Q: What does r²SCAN give for interstitial P in Ti (P63/mmc) (most stable site, P next to 6 Ti)?
A: The P Bader charge is -2.02 e and the volume of the P atom's Bader basin is 20.7 Å^3.

Q: What does r²SCAN give for a C_P-O_P pair in zinc-blende indium phosphide (charge 0)?
A: The P Bader charge (one atom, 4.5 Å from the defect center) is -0.83 e, the mean Bader charge per atom for 3 P atoms lying 5.4 Å from the defect center is -0.83 e, the In Bader charge (one atom, 6.1 Å from the defect center) is 0.82 e and the P Bader charge (one atom, 6.1 Å from the defect center) is -0.83 e.